Calculated properties

cubic NbHgZn₆ [Fm3̄m] by r2SCAN+rVV10 → mean atomic volume 16 A^3/atom
rhombohedral Ni₄MnGe₃O₁₂(011̄2) slab [R3̄] by r2SCAN+U → surface formation energy 1.3 J m⁻²
GdCuGaGe24Si32P5 [P1] by HSE06 → calculated bandgap 0.6 eV
trigonal Cs₄Sc₃O₆ [P3̄1m] by r²SCAN (remark: the magnetic order is undecided) → max. atomic moment 0.02 μB, Js 0.04 T
ZnH(OH) [Pnma] by r²SCAN → shear modulus G 9 GPa, Young's modulus E 26 GPa
cubic Zr₂TcFe [Fm3̄m] by r²SCAN → mean atomic volume 17 A^3/atom
Mg11RuW12O48 [P2] by r2SCANh (remark: the magnetic order is undecided) → max. atomic moment 0.98 μB, Js 0.00 T, lowest energy among non-FM spin configurations, referenced to FM -20 meV per magnetic atom
rhombohedral YGe₆Te₂ [R3̄m] by r²SCAN → mass per unit volume 5.29 g cm⁻³, decomposition energy (negative if stable) 80 meV/atom, cohesive energy (E_coh) 3.95 eV atom⁻¹, density of states at the Fermi level 0.09 per eV per atom